Formula, Space group, System, Functional, Result
BaSI (010), "C2/m, monoclinic", 9.5 Å thick layer, HSE06, mean distance to the nearest neighbour 2.889 Å; distance between the film's outermost nuclei 7.756 Å; shortest distance between two atoms 2.099 Å
LiO2, Pbca, "(100) surface, 7.7 Å film", PBEsol, mean distance to the nearest neighbour 1.543 Å; distance between the film's outermost nuclei 6.508 Å; shortest distance between two atoms 1.306 Å
Cs2Ge3Te5 (010), "C2/m, monoclinic", 6.5 Å thick layer, r2SCAN, mean distance to the nearest neighbour 2.912 Å; distance between the film's outermost nuclei 5.426 Å; shortest distance between two atoms 2.566 Å
ThSi2, P6/mmm, "(10-11) surface, 10.7 Å film", r2SCAN, mean distance to the nearest neighbour 2.609 Å; distance between the film's outermost nuclei 9.090 Å; shortest distance between two atoms 2.380 Å
Sc4Rh5In (110), "P4/mmm, tetragonal", 6.8 Å thick layer, r2SCAN, mean distance to the nearest neighbour 2.702 Å; distance between the film's outermost nuclei 5.113 Å; shortest distance between two atoms 2.634 Å
ScZr2Co (001), "Pnma, orthorhombic", 8.5 Å thick layer, r2SCAN, mean distance to the nearest neighbour 2.481 Å; distance between the film's outermost nuclei 6.927 Å; shortest distance between two atoms 2.400 Å
Ti2ZnAl3 (100), "Cmmm, orthorhombic", 3.8 Å thick layer, r2SCAN, mean distance to the nearest neighbour 2.699 Å; distance between the film's outermost nuclei 1.991 Å; shortest distance between two atoms 2.671 Å
ScHf3C2S2 (11-20), "P3m1, trigonal", 5.0 Å thick layer, r2SCAN, mean distance to the nearest neighbour 2.295 Å; distance between the film's outermost nuclei 3.858 Å; shortest distance between two atoms 2.127 Å
Ag2Cu7Al3, Imm2, "(010) surface, 11.1 Å film", r2SCAN, mean distance to the nearest neighbour 2.559 Å; distance between the film's outermost nuclei 9.536 Å; shortest distance between two atoms 2.505 Å
Mg3Y3Pt2Al (10-10), "P-62m, hexagonal", 12.9 Å thick layer, r2SCAN, mean distance to the nearest neighbour 2.790 Å; distance between the film's outermost nuclei 11.61 Å; shortest distance between two atoms 2.665 Å
SrCo2Ga5 (100), "Immm, orthorhombic", 5.9 Å thick layer, r2SCAN, mean distance to the nearest neighbour 2.443 Å; distance between the film's outermost nuclei 4.343 Å; shortest distance between two atoms 2.295 Å
Ta2Pt3S2Se8, "C2/m, monoclinic", "free-standing 2D crystal, layer count 2", r²SCAN+D3(BJ), mean distance to the nearest neighbour 2.484 Å; height between the outermost atoms 9.289 Å; mean spacing of the layers 5.749 Å
RbScTe2, R-3m, "(11-20) surface, 4.3 Å film", HSE06, mean distance to the nearest neighbour 3.037 Å; distance between the film's outermost nuclei 2.753 Å; shortest distance between two atoms 2.802 Å
Au3Sn4, C2/m, "(100) surface, 3.8 Å film", PBEsol, mean distance to the nearest neighbour 2.715 Å; distance between the film's outermost nuclei 3.206 Å; shortest distance between two atoms 2.680 Å
KAsF6 (010), "C2/m, monoclinic", 15.4 Å thick layer, HSE06, mean distance to the nearest neighbour 1.860 Å; distance between the film's outermost nuclei 14.36 Å; shortest distance between two atoms 1.717 Å
HfGe (100), "Cmcm, orthorhombic", 9.3 Å thick layer, r2SCAN, mean distance to the nearest neighbour 2.665 Å; distance between the film's outermost nuclei 7.957 Å; shortest distance between two atoms 2.624 Å
Ta4W5 (10-10), "P-3m1, trigonal", 3.9 Å thick layer, r2SCAN, mean distance to the nearest neighbour 2.527 Å; distance between the film's outermost nuclei 2.456 Å; shortest distance between two atoms 2.329 Å
RuAl8, -, "slab model of the (100) surface, ~13 Å slab cut parallel to {110} of the cubic parent structure, with Co occupying the outermost Al sites", PBEsol, mean distance to the nearest neighbour 2.447 Å; height between the outermost atoms 10.24 Å; distance from a replaced site to the nearest atom of the rest of the film 2.246 Å
Ta3WMn2, -, "slab model of the (101) surface, ~12 Å slab cut parallel to {310} of the cubic parent structure, with Cr occupying the outermost Mn sites", PBEsol, mean distance to the nearest neighbour 2.616 Å; height between the outermost atoms 10.57 Å; distance from a replaced site to the nearest atom of the rest of the film 2.589 Å
ScRhPtSn (100), "I-4m2, tetragonal", 6.3 Å thick layer, r2SCAN, mean distance to the nearest neighbour 2.703 Å; distance between the film's outermost nuclei 4.747 Å; shortest distance between two atoms 2.612 Å
ZnTa2O6, P42/mnm, "(001) surface, 4.6 Å film", HSE06, mean distance to the nearest neighbour 1.857 Å; distance between the film's outermost nuclei 4.334 Å; shortest distance between two atoms 1.788 Å
Sc5CO5, C2/m, "(100) surface, 4.7 Å film", r2SCAN, mean distance to the nearest neighbour 2.141 Å; distance between the film's outermost nuclei 3.223 Å; shortest distance between two atoms 2.098 Å
MgZnO2 (100), "Pmmn, orthorhombic", 7.5 Å thick layer, PBEsol, mean distance to the nearest neighbour 2.046 Å; distance between the film's outermost nuclei 5.961 Å; shortest distance between two atoms 2.021 Å
CaNi2, P63/mmc, "(10-10) surface, 8.6 Å film", PBEsol, mean distance to the nearest neighbour 2.529 Å; distance between the film's outermost nuclei 7.702 Å; shortest distance between two atoms 2.318 Å